Simulation summary

Ag2AlInO4 (P-31m, #162); DFT (PBEsol); enthalpy of mixing ΔH_mix from the P63/mmc end members AgInO2 and AgAlO2: 37.41 meV per atom